Simulation summary

Q: What does scalar-relativistic PBE0 give for an isolated pair of neutral Mg and Tl atoms (lowest electronic state found, relative to the separate atoms) (remark: not checked against measurements; lacks spin-orbit coupling, which matters here)?
A: The interaction energy (0.9 Å apart) is 198.5 eV, the interaction energy (1 Å apart) is 127.7 eV, the interaction energy (1.1 Å apart) is 82.63 eV, the interaction energy (1.2 Å apart) is 54.44 eV, the interaction energy (1.3 Å apart) is 36.59 eV and the interaction energy (1.4 Å apart) is 25.05 eV.